Calculated properties

crystal  space group  system  theory  result
IrCu4Al7  Pmmm  -  DFT-PBE  volume 16.2 Å³/atom
NaLuO2  I4_1/amd  -  DFT-PBE  lattice constant a 4.532 Å; lattice constant c 10.05 Å; density 7.399 g/cm³; mean distance to the nearest neighbour 2.238 Å
Zr2AgC  P6_3/mmc  biaxial ε_∥ = +0.5%, (0001) plane  DFT-PBEsol  lattice constant a 3.275 Å; lattice constant c 14.57 Å; density 7.416 g/cm³; mean distance to the nearest neighbour 2.467 Å; shortest distance from C to its first shell of neighbours 2.278 Å; longest distance from C to its first shell of neighbours 2.278 Å
VPtSi  F-43m  -  DFT (LDA)  density of states within about 0.2 eV of the Fermi level 0.883 states/eV per atom; mean Fermi velocity 1.760 10⁵ m/s; spin polarisation near the Fermi level 79.49 %; largest spin moment on one atom 0.822 μB